Simulation summary

compound & symmetry & theory & remark & enthalpy of mixing ΔH_mix from the R3m end members MgNb2C and AlNb2C [meV atom⁻¹] \\
\hline
Nb6AlMg2C3 & Cm & WC & doubtful: it includes the strain energy of another functional's geometry & -0.734 \\